First-principles data

Task: estimate the r²SCAN result for BeZn5S4Te2 (space group P3m1).
Answer: density 4.637 g cm⁻³, average nearest-neighbor distance 2.344 angstrom, lattice parameter a 3.924 angstrom, lattice parameter c 19.31 angstrom and average of the 4 shortest interatomic distances from the Zn site 2.422 angstrom

Task: estimate the r²SCAN result for TiMo2Co (space group Imm2) (spins parallel).
Answer: net magnetization 0.38 Bohr magnetons per atom